compound & space group & method & cell volume per atom [Å³ per atom] \\
\hline
cubic Li$_{2}$Cr$_{3}$SbO$_{8}$ & P4$_{3}$32 & r2SCAN+U & 10.6 \\